DFT results

[r2SCAN+rVV10] RbLaSe2 (10-14) on RbNdSe2 (10-14): work of separation = 0.890 J/m², shortest distance across = 3.00 Å, interface dipole = -0.127 eV
[r2SCAN+rVV10] Fm-3m NaF(100) on Fm-3m PbTe(100), fit 2: work of separation = 0.257 J/m², shortest distance across = 2.92 Å, interface dipole = -0.606 eV
[r2SCAN+rVV10] CrO2 (110) on HfB2 (10-11): work of separation = 3.05 J/m², shortest distance across = 1.39 Å, contact potential = 1.76 eV
[r2SCAN+rVV10] P63/m Ba4Ta2O9(0001) on P-3m1 CaMg2N2(0001): work of separation = 0.715 J/m², shortest distance across = 1.99 Å, interface dipole = -2.67 eV
[r2SCAN+rVV10] InF3 (01-12) on Bi2MoO6 (120): work of separation = 0.575 J/m², shortest distance across = 2.07 Å, interface dipole = -0.132 eV
[r2SCAN+rVV10] Ti3AlC (100) on Zn3P2 (001) (remark: this method failed a lab check: work of separation): work of separation = 2.28 J/m²
[r2SCAN+rVV10] Pm-3m FeCo(110) on Pm-3m BaZrO3(100) (remark: this method failed a lab check: work of separation): work of separation = 1.71 J/m²
[r2SCAN+rVV10] MgBr2 (0001) on ScAl3N4 (010) [wurtzite (11-20)]: work of separation = 0.269 J/m², shortest distance across = 2.99 Å, interface dipole = -0.251 eV
[r2SCAN+rVV10] Ba2ZrS4 (001) on BaS3 (001): work of separation = 0.320 J/m², shortest distance across = 3.22 Å, interface dipole = -0.190 eV
[r2SCAN+rVV10] P42/mnm MgF2(100) on F-43m AlAs(100): work of separation = 0.873 J/m², shortest distance across = 1.75 Å, interface dipole = -1.12 eV
[r2SCAN+rVV10] CrB4 (101) on BaMg2As2 (0001) (remark: this method failed a lab check: work of separation): work of separation = 1.17 J/m²
[r2SCAN+rVV10] Fm-3m PbTe(110) on I-42d CdSiAs2(110): work of separation = 0.513 J/m², shortest distance across = 2.59 Å, interface dipole = -0.373 eV
[r2SCAN+rVV10] CaS (100) on FeP2 (101): work of separation = 0.740 J/m², shortest distance across = 2.51 Å, interface dipole = -1.48 eV
[r2SCAN+rVV10] In6WO12 (11-20) on BaS (100): work of separation = 1.13 J/m², shortest distance across = 2.47 Å, interface dipole = 0.846 eV
[r2SCAN+rVV10] P42/mnm MgTa2O6(100) on P42/mnm SnO2(100): work of separation = 3.12 J/m², shortest distance across = 1.99 Å, interface dipole = -0.536 eV
[r2SCAN+rVV10] bilayer graphene (remark: this method failed a lab check: work of separation): work of separation = 0.316 J/m²
[r2SCAN+rVV10] Pd4Se (001) on BeS (100) (remark: this method failed a lab check: work of separation): work of separation = 1.84 J/m²
[r2SCAN+rVV10] NiB (010) on MgSb2O6 (100) (remark: this method failed a lab check: work of separation): work of separation = 1.19 J/m²
[r2SCAN+rVV10] RbCl (100) on AgYTe2 (001), coincidence cell 2: work of separation = 0.311 J/m², shortest distance across = 2.67 Å, interface dipole = -1.45 eV
[r2SCAN+rVV10] As2Se3 (010) on Sr2SnS4 (100): work of separation = 0.402 J/m², shortest distance across = 3.07 Å, interface dipole = 0.325 eV
[r2SCAN+rVV10] BeSe (110) on CdTe (110): work of separation = 0.196 J/m², shortest distance across = 2.56 Å, interface dipole = 0.305 eV
[r2SCAN+rVV10] HfSi (110) on zinc-blende BN (110), coincidence cell 2 (remark: this method failed a lab check: work of separation): work of separation = 1.40 J/m²
[r2SCAN+rVV10] Zr(0001) on MgF2(110) (rutile structure) (remark: this method failed a lab check: a work of adhesion's change between two substrates): work of separation = 1.05 J/m², work of adhesion (at most twice the metal's surface energy) = 1.05 J/m², contact angle = 117 degrees
[r2SCAN+rVV10] tetragonal MoO2 (100) on Pd (110), coincidence cell 3: work of separation = 1.47 J/m², shortest distance across = 2.01 Å, contact potential = 1.23 eV